First-principles data

Q: What does DFT (PBEsol) give for the Σ43 (335)[1-10] symmetric tilt grain boundary in fcc Cu (pulled along its normal at 0 K with the lateral lattice held, 44-site bicrystal 2.5 Å across at its narrowest with boundaries 12 Å apart) (remark: not checked against measurements; the cell's two boundaries interact)?
A: The change of theoretical tensile strength versus perfect crystal, same pulling direction, smallest cell is -21.3 %.

Task: estimate the RPBE result for the Σ19 (331)[1-10] symmetric tilt grain boundary in fcc Ir (pulled along its normal at 0 K with the lateral lattice held, 28-site bicrystal 2.7 Å across at its narrowest with boundaries 13 Å apart) (remark: not checked against measurements).
Answer: change of theoretical tensile strength versus perfect crystal, same pulling direction, smallest cell -27.5 %